Computed values

HISS+SOC gives TiNbRh6In4 [Cmmm] a calculated energy band gap of 0.0 eV.
DD-r2SCANH gives RbKZnS [F-43m] a calculated energy band gap of 3.0 eV.